Calculated properties

The (11$\bar{2}$0) surface of hexagonal PdPtMg$_4$Ge$_2$ in P$\bar{6}$m2, #187 (t$_{film}$ = 10.9 Å) was studied in r²SCAN+SOC (remark: doubtful), where its density of states N(E) averaged over approximately E$_F$ ± 0.2 eV equals 0.199 states/eV per atom.

hexagonal InMo$_4$GeC$_2$ in P$\bar{6}$m2, #187 was studied in r2SCAN, where its density of states N(E) averaged over approximately E$_F$ ± 0.2 eV equals 0.508 states/eV per atom.

Within LDA, Ti2MoCu in Fm-3m is found to have a density of states N(E) averaged over approximately E$_F$ ± 0.2 eV of 0.808 states/eV per atom and an average band velocity magnitude at E$_F$ of 3.454 10⁵ m/s.

The (1 1 0) surface of cubic Zn$_2$AuTi in F$\bar{4}$3m, #216 (t$_{film}$ = 4.4 Å) was studied in r²SCAN+SOC, where its density of states N(E) averaged over approximately E$_F$ ± 0.2 eV equals 0.920 states/eV per atom.

A (100)-oriented film of ZnCo$_2$Sc$_2$ (ca. 10 Å thick, in the ordered crystal's own setting) was studied in r2SCAN, where its density of states N(E) averaged over approximately E$_F$ ± 0.2 eV equals 0.719 states/eV per atom.

Zr2AuC in Cmcm was studied in r²SCAN+SOC, where its density of states N(E) averaged over approximately E$_F$ ± 0.2 eV equals 0.566 states/eV per atom.

The (0 1 0) surface of orthorhombic Zn$_5$Co$_6$Hf in Cmmm, #65 (t$_{film}$ = 6.1 Å) was studied in PBEsol+SOC, where its density of states N(E) averaged over approximately E$_F$ ± 0.2 eV equals 1.262 states/eV per atom, its largest single-site spin moment (m$_{max}$) equals 0.720 Bohr magnetons and its max. abs. orbital moment on a single atom equals 0.077 Bohr magnetons.

tetragonal Mo$_4$VTa$_5$ in P4/mmm, #123 was studied in r²SCAN+SOC, where its density of states N(E) averaged over approximately E$_F$ ± 0.2 eV equals 0.880 states/eV per atom.

Within r2SCAN, Zr6CN2 in P-31m is found to have a density of states N(E) averaged over approximately E$_F$ ± 0.2 eV of 0.925 states/eV per atom.

Within HSE06, monoclinic Zn$_2$SnCdTe$_4$ in C2/m, #12 is found to have a density of states N(E) averaged over approximately E$_F$ ± 0.2 eV of 0.118 states/eV per atom.

Within BLYP, the (11-20) surface of SrPdP in P63/mmc (4.1 Å film) (remark: doubtful) is found to have a density of states N(E) averaged over approximately E$_F$ ± 0.2 eV of 0.874 states/eV per atom.

A (110)-oriented film of ordered Sr$_{1.5}$Ca$_{0.5}$Zn (thickness ≈ 8 Å, Ba substituted for the outermost Ca) was studied in BEEF-vdW, where its density of states N(E) averaged over approximately E$_F$ ± 0.2 eV equals 1.030 states/eV per atom.

Within r2SCAN, the (11$\bar{2}$0) surface of rhombohedral Ti$_3$HfC$_2$N$_2$ in R3m, #160 (t$_{film}$ = 7.7 Å) is found to have a density of states N(E) averaged over approximately E$_F$ ± 0.2 eV of 0.328 states/eV per atom.

Within PBEsol, the (1 0 1) surface of tetragonal Pd$_2$Ge in I4/mmm, #139 (t$_{film}$ = 13.3 Å) is found to have a density of states N(E) averaged over approximately E$_F$ ± 0.2 eV of 0.289 states/eV per atom.

Within HSE06, the (1 1 0) surface of tetragonal Rh$_4$NbHf$_5$ in P4/mmm, #123 (t$_{film}$ = 9.3 Å) is found to have a density of states N(E) averaged over approximately E$_F$ ± 0.2 eV of 0.534 states/eV per atom.

Within r²SCAN+SOC, the (101) surface of Ti4SiBi2 in I4/mcm (11.1 Å film) is found to have a density of states N(E) averaged over approximately E$_F$ ± 0.2 eV of 0.956 states/eV per atom.

The (1 0 0) surface of tetragonal Sc$_4$CNO$_2$ in I4/mmm, #139 (t$_{film}$ = 6.7 Å) was studied in HISS, where its density of states N(E) averaged over approximately E$_F$ ± 0.2 eV equals 0.177 states/eV per atom.

A (10-10) film of VIrGa (about 12 Å thick (on the ordered crystal's own axes), with Si for the outermost Ga) was studied in HSE06, where its density of states N(E) averaged over approximately E$_F$ ± 0.2 eV equals 0.269 states/eV per atom, its degree of spin polarisation around E$_F$ equals -1.58 % and its largest single-site spin moment (m$_{max}$) equals 2.219 Bohr magnetons.

Within OFR2, the (10$\bar{1}$1) surface of rhombohedral Al$_2$Au$_3$ in R$\bar{3}$m, #166 (t$_{film}$ = 10.5 Å) is found to have a density of states N(E) averaged over approximately E$_F$ ± 0.2 eV of 0.374 states/eV per atom.

The (0 0 1) surface of monoclinic Ni$_6$PdCo$_2$ in C2/m, #12 (t$_{film}$ = 7.1 Å) was studied in HSE06, where its density of states N(E) averaged over approximately E$_F$ ± 0.2 eV equals 0.176 states/eV per atom, its degree of spin polarisation around E$_F$ equals 34.83 % and its largest single-site spin moment (m$_{max}$) equals 2.244 Bohr magnetons.

Within r2SCAN, the (10$\bar{1}$0) surface of hexagonal Ti$_3$Hf$_3$Ge$_2$Si in P$\bar{6}$2m, #189 (t$_{film}$ = 6.0 Å) is found to have a density of states N(E) averaged over approximately E$_F$ ± 0.2 eV of 1.210 states/eV per atom.

The (0 1 0) surface of monoclinic HfY$_5$N$_6$ in C2/m, #12 (t$_{film}$ = 15.2 Å) was studied in r2SCAN, where its density of states N(E) averaged over approximately E$_F$ ± 0.2 eV equals 0.229 states/eV per atom.

The (0 0 1) surface of orthorhombic CrW in Imma, #74 (t$_{film}$ = 8.5 Å) was studied in HISS+SOC, where its density of states N(E) averaged over approximately E$_F$ ± 0.2 eV equals 0.534 states/eV per atom.

Within PBEsol, tetragonal Al$_5$NiCo$_4$ in P4/mmm, #123 is found to have a density of states N(E) averaged over approximately E$_F$ ± 0.2 eV of 0.515 states/eV per atom, an isotropic shear modulus μ (Hill approximation) of 97.10 GPa, a polycrystalline Young's modulus (Hill) of 248.7 GPa, a C$_{11}$ of 294.7 GPa, a C$_{12}$ of 116.2 GPa and a C$_{13}$ of 164.3 GPa.

The (1 0 0) surface of tetragonal Mn$_2$BaGe$_2$ in I4/mmm, #139 (t$_{film}$ = 6.0 Å) was studied in HSEsol, where its density of states N(E) averaged over approximately E$_F$ ± 0.2 eV equals 0.304 states/eV per atom, its degree of spin polarisation around E$_F$ equals 4.96 % and its largest single-site spin moment (m$_{max}$) equals 3.573 Bohr magnetons.

monoclinic ZrTe$_3$ in P2$_1$/m, #11 was studied in r²SCAN+SOC, where its density of states N(E) averaged over approximately E$_F$ ± 0.2 eV equals 0.252 states/eV per atom.

Within r2SCAN, rhombohedral Al$_4$AgYGe$_2$ in R$\bar{3}$m, #166 is found to have a density of states N(E) averaged over approximately E$_F$ ± 0.2 eV of 0.181 states/eV per atom.

Within r2SCAN, a (110)-oriented film of ZnNiY$_2$ (thickness ≈ 10 Å, Cu substituted for the outermost Y) is found to have a density of states N(E) averaged over approximately E$_F$ ± 0.2 eV of 0.510 states/eV per atom.

Within rev-vdW-DF2, a (110) film of YPd2Sn (about 7 Å thick, with Ni for the outermost Pd) is found to have a density of states N(E) averaged over approximately E$_F$ ± 0.2 eV of 0.524 states/eV per atom.

The (1 0 0) surface of tetragonal Ni$_4$Pt$_4$Co in I4/mmm, #139 (t$_{film}$ = 7.9 Å) was studied in PBEsol, where its density of states N(E) averaged over approximately E$_F$ ± 0.2 eV equals 1.497 states/eV per atom, its degree of spin polarisation around E$_F$ equals -67.72 % and its largest single-site spin moment (m$_{max}$) equals 2.020 Bohr magnetons.

Within PBEsol, a (10$\bar{1}$0)-oriented film of Pt$_3$GeBi$_5$ (thickness t ≈ 11 Å (ordered-cell indices), As substitution at the outermost Bi sites) is found to have a density of states N(E) averaged over approximately E$_F$ ± 0.2 eV of 0.527 states/eV per atom.

The (11$\bar{2}$0) surface of hexagonal Ga$_2$Pt$_4$HfY in P$\bar{6}$m2, #187 (t$_{film}$ = 8.6 Å) was studied in HSE06, where its density of states N(E) averaged over approximately E$_F$ ± 0.2 eV equals 0.471 states/eV per atom.